Crystal, Symmetry, System, Theory, Remark, Result
triclinic RuOs2P12, P-1, -, r2SCAN, -, median of the optical transition energies 4.512 eV; mixing enthalpy with respect to P-1 OsP4 and P-1 RuP4 1.352 meV atom⁻¹
rhombohedral BaCaBiBr, R-3m, -, optB88-vdW, -, directionally averaged hole effective mass (harmonic mean) 1.265 m_e
Ga, -, "(010)-oriented slab, approx. thickness 12 Å, In instead of the outermost Ga", optPBE-vdW, -, workfunction 4.0 eV
hexagonal Tl3BO3, P63/m, "Ga_B defect, 1 of 4 replaced", r2SCAN, -, ΔE_sub 2.8 eV
kyanite (Al2SiO5), P-1, "Li substituting for Si (site 2 of 2), 1 in 8", optB88-vdW, doubtful: it includes the strain energy of another functional's geometry, ΔE_sub 9.1 eV
Pd5CuSe8, I-4m2, "neutral Pd vacancy (6-fold site), 28-atom cell, from the pure elements", HSE06, doubtful: it includes the strain energy of another functional's geometry, defect formation energy 2.6 eV
trigonal TaTi2SiC4, P3m1, "B_C defect (next to 3 Si and 1 Ta), 1 of 16 replaced", HSE06, -, "near-Fermi-level density of states (DOS, window half-width ≈ 0.4 eV) 0.189 states/eV per atom"
orthorhombic Rb2SbF5, Cmcm, "Pb_Sb defect, 1 of 4 replaced", r2SCAN+rVV10, -, ΔE_sub 2.1 eV
LaIrGe, P213, -, r2SCAN+D3(BJ)-ATM, -, V/N 23 Å3/atom
tetragonal W3MoSi8, P4/mmm, "Mo_W^0 defect (site 2 of 2), 48-atom supercell, elemental reference states", r2SCAN+SOC, -, defect formation energy -0.6 eV
hexagonal MoSi2C3, P63mc, "C_Si^0 defect (site 1 of 2), 48-atom supercell", HSE06, -, "near-Fermi-level density of states (DOS, window half-width ≈ 0.4 eV) 0.209 states/eV per atom"
Zr4I8Br3Cl, Cm, -, HSE06+D3, -, mixing enthalpy with respect to Amm2 ZrI2Cl and Amm2 ZrI2Br 0.110 meV atom⁻¹
monoclinic Sr3Ga8, C2/m, -, r2SCAN, -, unit cell dimension a 6.305 Å; b-axis length 25.78 Å; lattice parameter c 4.337 Å
cubic VPdNi4, F-43m, "Vac_V^0 defect, 24-atom supercell, elemental reference states", PBEsol, -, defect formation energy 3.8 eV
orthorhombic SnGe8Si3, Pmm2, -, SCAN, -, calculated widest gap in the density of states around E_F 0.282 eV; calculated HOMO-LUMO energy gap ΔE_HL 0.282 eV
monoclinic Sc2Ir3Rh3B4, P2/m, -, r2SCAN, -, unit cell dimension a 5.360 Å; b-axis length 3.046 Å; lattice parameter c 9.342 Å